Computed values

formula; space group; functional; largest atomic moment [μB]; magnetisation [T]; size of the spin polarisation at Fermi level [%]; lead of parallel spins over the best other order [meV per magnetic atom]
NbMn3Os; P21; r²SCAN; 3.95; 0.00; 4; -111